First-principles data

At the DFT-r2SCAN level, MgCd3HgTe5 in R3m shows a lattice parameter a of 4.631 Å, a cell parameter along the c axis of 56.56 Å, a density of 5.692 g/cm³ and a mean NN distance of 2.827 Å.
According to DFT-r2SCAN, CdAl4P4Te in R3m, rhombohedral (uniaxial strain ∥ [11-20]: +1%) has a lattice parameter a of 3.963 Å, a cell parameter along the c axis of 50.18 Å, a density of 3.422 g/cm³, a mean NN distance of 2.421 Å, a shortest P–X distance (X in the first shell) of 2.385 Å and a maximum first-shell P–neighbour separation r_max of 2.486 Å.
According to r2SCAN+D3(BJ), 2H-tungsten disulphide (+1.5% biaxial strain parallel to (0001)) has a lattice parameter a of 3.216 Å, a cell parameter along the c axis of 12.33 Å, a density of 7.455 g/cm³, a mean NN distance of 2.416 Å, a shortest S–X distance (X in the first shell) of 2.416 Å and a maximum first-shell S–neighbour separation r_max of 2.416 Å. Experimentally, unstrained WS2 (2H, P63/mmc) has a = 3.154 Å. Experimentally, unstrained WS2 (P63/mmc) has a density of 7.73 g/cm³.
At the DFT-r2SCAN level, CdAl2SeTe3 in P1, triclinic (uniaxial strain ∥ [010]: +1.5%) shows a lattice parameter a of 6.115 Å, a unit-cell parameter b of 6.270 Å, a cell parameter along the c axis of 7.177 Å, a density of 4.731 g/cm³, a mean NN distance of 2.551 Å and a shortest Te–X distance (X in the first shell) of 2.630 Å.